Calculated properties

crystal; symmetry; functional; long-time d-shell moment in the paramagnet (maximum over sites) [μB]; instantaneous d-shell moment (maximum over sites) [μB]; QP mass enhancement
LaPdO4; P-1; PBEsol+DMFT; 0.593; 1.157; 2.625